WOCl₄ (space group I4) was studied in DFT (r2SCAN), where its theoretical bandgap energy equals 2.15 eV.
Within r²SCAN+U+rVV10, RbNiWCl₆ (space group Pmma) is found to have a formation energy from the elements of -1.24 eV atom⁻¹.
Na₃SbO₄ (space group P2/c) was studied in r²SCAN+rVV10, where its magnetic moment per atom equals 0.00 μ_B/atom.
Cr3WO8 (space group P2) was studied in r²SCAN+U, where its energy of the lowest non-ferromagnetic order relative to the ferromagnetic state equals 6 meV per magnetic atom.